NbV2MoO6 (space group R3) was studied in PBE+D2 (remark: doubtful: it includes the strain energy of another functional's geometry), where its formation energy equals -2.13 eV/atom.
Ti2TaW3 (space group P3m1) was studied in r²SCAN, where its lattice constant a equals 4.509 angstrom, its c-axis length equals 5.588 angstrom, its crystal density equals 13.98 g/cm³, its average nearest-neighbour interatomic distance equals 2.741 angstrom and its shortest interatomic distance equals 2.726 angstrom.